DFT results

[PBE] (001)-oriented monoclinic CoNiGeSi surface (#11), 5.9-Å-thick slab: N(E) within ~0.2 eV of EF = 0.681 states/eV per atom
[PBE] Fe, (001) film, about 14 Å thick (remark: doubtful): N(E) within ~0.2 eV of EF = 1.123 states/eV per atom, spin polarization ratio near the Fermi energy = -13.37 %, maximum spin magnetic moment on a single atom = 2.547 μB
[PBEsol] W (Im-3m), (111) surface, 4.6 Å film (remark: doubtful): N(E) within ~0.2 eV of EF = 0.584 states/eV per atom
[PBE] (110)-oriented tetragonal HfZr2N3 surface (#139), 6.9-Å-thick slab: N(E) within ~0.2 eV of EF = 0.362 states/eV per atom
[LDA] trigonal TaNbC2 (#164): N(E) within ~0.2 eV of EF = 0.449 states/eV per atom, avg. Fermi velocity vF = 4.317 10⁵ m/s
[PBEsol] Nb (Im-3m), (110) surface, 13.9 Å film: N(E) within ~0.2 eV of EF = 1.375 states/eV per atom
[PBEsol] hexagonal TiP (titanium(III) phosphide) (#194), (11-20) surface, 3.5-Å-thick slab: N(E) within ~0.2 eV of EF = 0.578 states/eV per atom
[PBEsol] (10-10)-oriented hexagonal PtVSi surface (#194), 14.6-Å-thick slab: N(E) within ~0.2 eV of EF = 0.932 states/eV per atom, maximum spin magnetic moment on a single atom = 0.000 μB
[PBEsol] In, (001) film, about 7 Å thick, with Al for the outermost In (remark: doubtful): N(E) within ~0.2 eV of EF = 0.683 states/eV per atom
[PW91] HfNi, film, in (010) orientation,, roughly 15 angstroms thick: N(E) within ~0.2 eV of EF = 0.731 states/eV per atom
[PBEsol] trigonal PdTe2 (palladium ditelluride) (#164), (11-20) surface, 6.1-Å-thick slab: N(E) within ~0.2 eV of EF = 0.388 states/eV per atom
[PBE] LaPd2Ge2 (I4/mmm), (100) surface, 4.4 Å film: N(E) within ~0.2 eV of EF = 0.844 states/eV per atom
[PBEsol] (11-20)-oriented trigonal TiWCN surface (#156), 4.3-Å-thick slab: N(E) within ~0.2 eV of EF = 0.607 states/eV per atom
[PBEsol] (110)-oriented Heusler TiFe2Sn surface (#225), 8.4-Å-thick slab: N(E) within ~0.2 eV of EF = 1.004 states/eV per atom, spin polarization ratio near the Fermi energy = -50.27 %, maximum spin magnetic moment on a single atom = 1.431 μB
[PBE+D3] hcp Cu (P63/mmc), (0001) surface, 6.2 Å film (remark: doubtful): N(E) within ~0.2 eV of EF = 0.290 states/eV per atom
[PBEsol] MnGe (P213), (001) surface, 4.7 Å film (remark: doubtful): N(E) within ~0.2 eV of EF = 0.592 states/eV per atom
[PBEsol] LiTiO2 (I41/amd), (001) surface, 6.3 Å film: N(E) within ~0.2 eV of EF = 0.245 states/eV per atom
[PBEsol] (110)-oriented tetragonal LaNi2SiGe surface (#107), 4.1-Å-thick slab: N(E) within ~0.2 eV of EF = 0.763 states/eV per atom
[PBEsol] Li (Fm-3m), (001) surface, 12.9 Å film: N(E) within ~0.2 eV of EF = 0.509 states/eV per atom
[PBEsol] CaSi (calcium monosilicide), film, in (001) orientation,, t ≈ 10 Å, outermost Ca atoms replaced with Sr (remark: doubtful): N(E) within ~0.2 eV of EF = 0.263 states/eV per atom
[r2SCAN] (0001)-oriented hexagonal Co3Ru surface (#194), 4.0-Å-thick slab: N(E) within ~0.2 eV of EF = 0.932 states/eV per atom, spin polarization ratio near the Fermi energy = -16.26 %, maximum spin magnetic moment on a single atom = 1.914 μB
[PBE] trigonal Si2CGe (#156): N(E) within ~0.2 eV of EF = 0.175 states/eV per atom
[PBEsol] (100)-oriented orthorhombic NbW surface (#65), 8.0-Å-thick slab: N(E) within ~0.2 eV of EF = 0.995 states/eV per atom
[PBEsol] orthorhombic PtSi (Pnma), (001) surface, 5.9 Å film: N(E) within ~0.2 eV of EF = 0.524 states/eV per atom
[r2SCAN+rVV10] (11-20)-oriented hexagonal RuPt surface (#187), 9.6-Å-thick slab: N(E) within ~0.2 eV of EF = 1.436 states/eV per atom
[PBEsol] hexagonal MoN (molybdenum mononitride) (#194): N(E) within ~0.2 eV of EF = 0.376 states/eV per atom
[PBE] (11-20)-oriented WC-type tantalum(III) nitride surface, 10.2-Å-thick slab: N(E) within ~0.2 eV of EF = 0.421 states/eV per atom
[WC] 3R-tantalum disulphide (#160), nanosheet, N = 3 layers: N(E) within ~0.2 eV of EF = 0.732 states/eV per atom
[PBEsol] monoclinic Mo2SeTe3 (#6), nanosheet, N = 2 layers: N(E) within ~0.2 eV of EF = 0.337 states/eV per atom
[PBE] (001)-oriented K2NiF4-type Sr2CrO4 surface, 12.5-Å-thick slab: N(E) within ~0.2 eV of EF = 0.390 states/eV per atom, spin polarization ratio near the Fermi energy = 97.24 %, maximum spin magnetic moment on a single atom = 1.725 μB
[r2SCAN] (001)-oriented monoclinic TiGeSi surface (#15), 8.6-Å-thick slab: N(E) within ~0.2 eV of EF = 0.745 states/eV per atom
[r2SCAN] B2 PdAl (Pm-3m), (110) surface, 12.9 Å film: N(E) within ~0.2 eV of EF = 0.324 states/eV per atom